Calculated properties

HSE06 run on PbSnTeSe [Pc], 2/2 SL finished: mean Te–neighbor distance (6 nearest neighbors) = 3.268 angstrom, mean Se–neighbor distance (6 nearest neighbors) = 3.162 angstrom
r²SCAN+rVV10 run on ordered SnBiTe1.5Se1.5 [Pm], 1/1 SL finished: mean Te–neighbor distance (6 nearest neighbors) = 3.267 angstrom, mean Se–neighbor distance (6 nearest neighbors) = 3.245 angstrom
r²SCAN run on Zr2TeSe [P21/c], 2 + 2 superlattice finished: mean Te–neighbor distance (6 nearest neighbors) = 2.952 angstrom, mean Se–neighbor distance (6 nearest neighbors) = 2.825 angstrom
r²SCAN run on Sb3TeS [P2/c], 2/2 SL finished: mean Te–neighbor distance (6 nearest neighbors) = 3.251 angstrom, mean S–neighbor distance (6 nearest neighbors) = 3.166 angstrom